Simulation summary

Nb3VN4 in P3m1, (11-20) surface, 7.8 Å film by HSE12+SOC → theoretical energy gap 0.00 eV
BaSrTe₂ in R3m, (112̄0) face, slab thickness = 4.7 Å by r2SCAN → theoretical energy gap 2.33 eV